Simulation summary

When AuLuOS (space group Cmme) is calculated with PBEsol (remark: doubtful: the gap is so narrow that the bands may be inverted), the hole mass (harmonic mean over directions) is 0.301 m_e.
We ran r2SCAN on Al$_{2}$In$_{2}$As$_{3}$Sb (space group Pmm2) and found that its hole mass (harmonic mean over directions) is 0.150 m_e.